{"formula": "ZnPbSeTe", "sg": "P3m1", "xc": "WC", "remark": "doubtful: the cell is unstable against strain in DFT", "elastic constant C11 [GPa]": 62.67, "elastic constant C12 [GPa]": 29.04, "elastic constant C13 [GPa]": 23.20, "elastic constant C33 [GPa]": 68.12, "elastic constant C44 [GPa]": -24.88}
{"formula": "ordered Hf0.5Zr0.25Ti0.25Se2", "sg": "P-42m", "xc": "MACE-MPA-0 (machine-learned potential)", "elastic constant C11 [GPa]": 130.5, "elastic constant C12 [GPa]": 58.20, "elastic constant C13 [GPa]": 57.33, "elastic constant C33 [GPa]": 135.6, "elastic constant C44 [GPa]": -45.86}
{"formula": "LaBi2FeO6", "sg": "R3", "xc": "PET-OMat-S (machine-learned potential)", "elastic constant C11 [GPa]": 137.7, "elastic constant C12 [GPa]": 114.8, "elastic constant C13 [GPa]": 50.47, "elastic constant C33 [GPa]": 99.05, "elastic constant C44 [GPa]": 25.10}
{"formula": "bcc elemental ruthenium", "xc": "DFT-r2SCAN", "remark": "doubtful: the cell is unstable against strain in DFT", "elastic constant C11 [GPa]": 65.82, "elastic constant C12 [GPa]": 428.6, "elastic constant C44 [GPa]": 190.5}
{"formula": "NiFe", "sg": "Pm-3m", "xc": "DFT-PBE", "remark": "doubtful: the cell is unstable against strain in DFT", "elastic constant C11 [GPa]": 120.5, "elastic constant C12 [GPa]": 200.2, "elastic constant C44 [GPa]": 75.81}
{"formula": "ordered InGa0.5Al0.5Se3", "sg": "R3", "xc": "SevenNet-0 (machine-learned potential)", "elastic constant C11 [GPa]": 75.33, "elastic constant C12 [GPa]": 73.11, "elastic constant C13 [GPa]": 38.36, "elastic constant C33 [GPa]": 68.53, "elastic constant C44 [GPa]": -2.86}
{"formula": "AlMo", "sg": "P4/mmm", "xc": "DFT-PBE", "remark": "doubtful: the cell is unstable against strain in DFT", "elastic constant C11 [GPa]": 326.7, "elastic constant C12 [GPa]": 96.95, "elastic constant C13 [GPa]": 116.5, "elastic constant C33 [GPa]": 269.8, "elastic constant C44 [GPa]": 82.73}
{"formula": "NaAgSe", "sg": "I4/mmm", "xc": "MACE-MPA-0 (machine-learned potential)", "elastic constant C11 [GPa]": 20.90, "elastic constant C12 [GPa]": 20.97, "elastic constant C13 [GPa]": 8.84, "elastic constant C33 [GPa]": 45.69, "elastic constant C44 [GPa]": 0.54}